First-principles data

r2SCAN+rVV10 predicts that AlMe2Cl adsorbed on AlN(0001), with three F for every four top Al atoms (coverage 1.00 per nm², intact) (remark: not checked against measurements; the slab has an unscreened polarization field; at best metastable, as a reacted form is lower in r2SCAN+rVV10; a bond of the surface opens) has an adsorption energy (against half a free [AlMe2Cl]2 molecule) of -2.67 eV. r2SCAN ΔSCF gives an Al atom (bonded to 1 O at 2.01 Å and 8 Ti at 2.74 to 3.12 Å; in the electrode's outer plane) in a stack of Ti$_3$AlC(001)/a-HfO$_2$/Ti$_3$AlC(001) MIM structure (remark: atoms' shifts narrowly missed their lab check; one small model of the interface; the stack's own moments are left out) a core-level Al 2p binding energy (from the Fermi level, calibrated to one measured line) of 72.55 eV. r2SCAN ΔSCF predicts that a gallium-on-aluminum substitution (GaAl) in alpha-Al$_2$O$_3$ (charge 0, atom: O with 3 Al at 1.85 to 1.97 Å and 1 Ga at 1.90 Å, 1.9 Å from the defect) (remark: such values missed their lab check) has a core-level O 1s binding-energy shift (relative to the perfect crystal) of 0.05 eV, an initial-state part of the O 1s shift (relative to the perfect crystal) of 0.24 eV and a final-state (screening) part of the O 1s shift (relative to the perfect crystal) of -0.19 eV. DFT (r2SCAN) gives wurtzite-structure AlN containing 12.5 at.% boron and 12.5 at.% yttrium relative to total cations (0 GPa, Al$_{36}$B$_6$Y$_6$N$_{48}$ quasirandom supercell, single configuration) (remark: not checked against measurements) a lattice constant a of 3.168 Å and a lattice constant c of 4.999 Å. HSE06-D3(BJ)//r2SCAN+rVV10 gives a full inhibitor layer of hexafluoroacetylacetone (enol) (bound by Hhfac + NH2* → C5HO2F6* + NH3) on amorphous Si3N4 with 4.3 NH2 and 4.3 NH per nm² (1.16 nm² cell, 1.7 molecules per nm²) (remark: r2SCAN+rVV10 missed its lab check on layers' densities and losses; one patch of a glass that a learned potential made; the slab has a lower form) a mean reaction energy per molecule of -0.58 eV and a reaction energy of putting back the most weakly held molecule of -0.54 eV. rev-vdW-DF2//r2SCAN+rVV10 predicts that the reaction O-H* + Hf(MeCp)2Me(OMe) → O-Hf(MeCp)2(OMe)* + CH4 (Hf(MeCp)2Me(OMe) = methoxo(methyl)bis(methylcyclopentadienyl)hafnium) at a full inhibitor layer of butanethiol (bound by BuSH + OH* → C4H9S* + H2O; 3.3 per nm²) on a-HfO$_2$ with a surface OH coverage of 6.7 per nm² (1.19 nm² supercell) (remark: not checked against measurements; a surface atom is drawn up, over an unknown barrier; an unconfirmed saddle; one patch of a glass that a learned potential made) has a transition-state energy (relative to the separated reactants) of 1.81 eV, an activation barrier (from the adsorbed state) of 2.73 eV and a shift of the transition-state energy by the inhibitor (inhibited less uninhibited surface, each at its best site) of 2.21 eV. B2GP-PLYP-D3(BJ)//ωB97X-D3(BJ) predicts that the gas-phase DI channel e⁻ + CHBr$_2$ → 2e⁻ + CHBr⁺ + Br (remark: not checked against measurements) has a thermochemical threshold energy at 0 K of 11.88 eV. r2SCAN+rVV10 gives NH$_3$ adsorbed on α-cristobalite SiO$_2$(101) with 4.9 × 10¹⁴ single silanols per cm² (0.61 intact molecules per nm²) a shortest hydrogen bond (O-H···N, from the surface's H to the acceptor) of 1.61 Å and a largest change in N-H bond length on adsorption of 0.005 Å. DFT (r2SCAN) predicts that FeB-type SiTi (r2SCAN-relaxed structure, b < c < a) has a ballistic conductance per area (across the (001) plane) of 0.231 ×10¹⁵ S/m², a ballistic conductance per area (across the (100) plane) of 0.235 ×10¹⁵ S/m², a ballistic conductance per area (across the (010) plane) of 0.249 ×10¹⁵ S/m², a ballistic conductance per area (across the (110) plane) of 0.244 ×10¹⁵ S/m², a ballistic conductance per area (across the (101) plane) of 0.238 ×10¹⁵ S/m² and a ballistic conductance per area (across the (011) plane) of 0.247 ×10¹⁵ S/m². CCSD(T)//ωB97X-D3(BJ) predicts that the electron-induced dipolar dissociation of gaseous SeCl(NH$_2$) into Cl⁻ and Se(NH$_2$)⁺ (remark: not checked against measurements) has a thermochemical threshold energy at 0 K of 7.50 eV. RPBE on rescaled r2SCAN geometries predicts that a freestanding 3.04 nm (110) film of AlNi (space group Pm-3m) (slab of 15 atomic layers, ordered H adlayer (8.6 atoms/nm²) on the top surface, 300 K, transport along [1-10]) (remark: not checked against measurements) has a ballistic conductance per width of 27.7 G₀/nm, a ballistic conductance per cross-sectional area of 0.695 ×10¹⁵ S/m², a ratio to the bulk's ballistic conductance per area of 0.698, a ratio to the bulk's conductivity (at the same constant relaxation time) of 0.557 and a ratio to the clean film's ballistic conductance (along the same crystal direction) of 0.786. r2SCAN+rVV10 predicts that a slab model of the orthorhombic Pca21 Hf$_{0.5}$Zr$_{0.5}$O$_2$ (001) surface (free-standing, 6 cation layers) (polar axis c, Hf and Zr in alternate planes, in-plane lattice relaxed, with areas as cut, with 1 × (OH⁻ added on the positive face and H⁺ added on the negative face) per 26 Å² cell) (remark: not checked against measurements) has a mean cation Bader charge in cation layer 1 (counted from the polarization's positive face) of 2.63 e, a mean cation Bader charge in cation layer 2 (counted from the polarization's positive face) of 2.67 e, a mean cation Bader charge in cation layer 3 (counted from the polarization's positive face) of 2.67 e, a mean cation Bader charge in cation layer 4 (counted from the polarization's positive face) of 2.67 e, a mean cation Bader charge in cation layer 5 (counted from the polarization's positive face) of 2.67 e and a mean cation Bader charge in cation layer 6 (counted from the polarization's positive face) of 2.62 e.